| formula | space group | system | method | remark | result | expt. |
|---|---|---|---|---|---|---|
| B4AlSb3As2 | Imm2 | under uniaxial strain of +1.5% in the [001] direction | r²SCAN | - | lowest q = 0 optical phonon frequency ν_opt (minus sign if imaginary) 61.14 cm^-1 | - |
| RbK4AgSb2 | R-3m | - | HSE06 | - | D_calc 3.191 g/cc; average nearest-neighbor distance ⟨d_NN⟩ 3.279 Å; unit-cell parameter a 6.023 Å; c 29.48 Å; ⟨d⟩ from the Ag site to its 2 NNs 2.681 Å | - |
| HfPbGe2O8 | C2/m | - | PBEsol | doubtful | static ε_r 20.4 | - |
| Y2NS | R3m | - | PET-OMat-S (machine-learned potential) | - | G_H 69.76 GPa; E_Hill 172.1 GPa; C11 190.2 GPa; C12 64.57 GPa; C13 55.98 GPa; C33 238.2 GPa | - |
| Ca2GeSiN4 | I-4 | - | MACE-MPA-0+D3(BJ) (machine-learned potential) | without LO-TO splitting | highest phonon wavenumber at q = 0 (without LO–TO splitting) 806 cm^-1 | - |
| RuLiO3 | Pmmm | - | LDA | - | density of states within about 0.2 eV of the Fermi energy 0.693 states/eV per atom | - |
| Zr2Si | I4/mcm | - | LDA (VWN) | - | theoretical E_gap 0.00 eV | band gap = 0 eV (tetragonal, metallic, no gap) |
| SrIr3Ga2 | P6/mmm | - | r²SCAN | - | average volume per atom 17.7 Å³/atom | - |
| BaSr2Cd2O5 | C2/m | - | HSE06 | doubtful | hole conductivity effective mass (directional harmonic mean) 1.530 m₀ | - |
| CdMg6S7 | R3m | - | HSE06 | - | CBM effective mass 0.29 m₀ | - |
| CsLaS2 | R3m | - | r²SCAN | - | formation energy -2.17 eV atom⁻¹ | - |
| In4P2BiSb | P3m1 | - | HSE06 | - | theoretical E_gap 0.00 eV | - |